Simulation summary

formula & space group & system & functional & result \\
\hline
CsLuTe2 & P63/mmc & (11-20) surface, 11.0 Å film & hybrid DFT (HSE06) & average nearest-neighbour interatomic distance 3.148 Å; slab thickness d between the centres of the outermost atoms 10.24 Å; shortest nearest-neighbor distance 2.884 Å \\
orthorhombic ordered Mg0.4Cd0.6S & Imm2, no. 44 & (010) face, 10.2 Å film & hybrid DFT (HSE06) & average nearest-neighbour interatomic distance 2.442 Å; slab thickness d between the centres of the outermost atoms 8.498 Å; shortest nearest-neighbor distance 2.370 Å \\
Mo3Ge2Si4 & I4/mmm & (110) surface, 9.1 Å film & DFT (r2SCAN) & average nearest-neighbour interatomic distance 2.545 Å; slab thickness d between the centres of the outermost atoms 7.154 Å; shortest nearest-neighbor distance 2.493 Å \\
HfIr2Sc & - & (100)-oriented film, about 9 Å thick ({110} on the underlying cubic axes), with Pt for the outermost Ir & DFT (PBEsol) & average nearest-neighbour interatomic distance 2.742 Å; separation of the outermost nuclei along the surface normal 7.084 Å; nearest-neighbor distance between a substituted site and the rest of the film 2.681 Å \\
tetragonal CoPt2 & I4/mmm, no. 139 & (110) face, 9.6 Å film & DFT (r2SCAN) & average nearest-neighbour interatomic distance 2.599 Å; slab thickness d between the centres of the outermost atoms 7.618 Å; shortest nearest-neighbor distance 2.574 Å \\
orthorhombic Ge2NiY & Cmcm, no. 63 & (100) face, 10.1 Å film & DFT (r2SCAN) & average nearest-neighbour interatomic distance 2.484 Å; slab thickness d between the centres of the outermost atoms 8.648 Å; shortest nearest-neighbor distance 2.262 Å \\
monoclinic AuCuNi3Sn2 & Cm, no. 8 & (010) face, 3.9 Å film & DFT (r2SCAN) & average nearest-neighbour interatomic distance 2.425 Å; slab thickness d between the centres of the outermost atoms 2.551 Å; shortest nearest-neighbor distance 2.347 Å \\
FeCo5Ga4 & P4/mmm & (110) surface, 8.0 Å film & DFT (PBEsol) & average nearest-neighbour interatomic distance 2.403 Å; slab thickness d between the centres of the outermost atoms 6.443 Å; shortest nearest-neighbor distance 2.336 Å \\
filled β-Mn-type Mo3NPt2 & - & (001) face, 3.4 Å film & DFT (r2SCAN) & average nearest-neighbour interatomic distance 2.213 Å; slab thickness d between the centres of the outermost atoms 2.538 Å; shortest nearest-neighbor distance 1.969 Å \\
hexagonal close-packed nickel & - & (11-20) face, 6.1 Å film & DFT (PBEsol) & average nearest-neighbour interatomic distance 2.363 Å; slab thickness d between the centres of the outermost atoms 4.703 Å; shortest nearest-neighbor distance 2.352 Å \\
tetragonal Cu2ErSi2 & I4/mmm, no. 139 & (100) face, 7.8 Å film & DFT (PBEsol) & average nearest-neighbour interatomic distance 2.450 Å; slab thickness d between the centres of the outermost atoms 6.157 Å; shortest nearest-neighbor distance 2.306 Å \\
MgRh2Si & Fm-3m & (110) surface, 6.3 Å film & DFT (r2SCAN) & average nearest-neighbour interatomic distance 2.510 Å; slab thickness d between the centres of the outermost atoms 5.078 Å; shortest nearest-neighbor distance 2.453 Å \\
TaPtSe3Te & Cm & sheet, 1 layer & r2SCAN+D3(BJ) & average nearest-neighbour interatomic distance 2.543 Å; separation of the outermost nuclei along the surface normal 3.512 Å; unit cell dimension a 3.633 Å; lattice parameter b 6.132 Å \\
Pt4Pd3 & Immm & (010) surface, 7.8 Å film & DFT (r2SCAN) & average nearest-neighbour interatomic distance 2.719 Å; slab thickness d between the centres of the outermost atoms 5.952 Å; shortest nearest-neighbor distance 2.679 Å \\
CdCl2F2Rb2 & - & (100)-oriented film, about 9 Å thick (on the ordered crystal's own axes), with Hg for the outermost Cd & DFT (PBEsol) & average nearest-neighbour interatomic distance 2.462 Å; separation of the outermost nuclei along the surface normal 7.420 Å; nearest-neighbor distance between a substituted site and the rest of the film 2.354 Å \\
TiCo2NiSi2 & P21/m & (010) surface, 7.3 Å film & DFT (r2SCAN) & average nearest-neighbour interatomic distance 2.275 Å; slab thickness d between the centres of the outermost atoms 5.825 Å; shortest nearest-neighbor distance 2.211 Å \\